Calculated properties

We ran HSE06 on a defect pair of a substitutional zinc impurity at the copper site and interstitial hydrogen in cuprite Cu2O (in its lowest form at each charge) (remark: the supercell may bias an open shell's anisotropy; it may have changed its form; a charge isn't stable at this strain; not checked against measurements) and found that its charge transition level ε(0/-1) relative to the VBM at -2% biaxial strain in the (001) plane, most favorable defect orientation is 2.092 eV.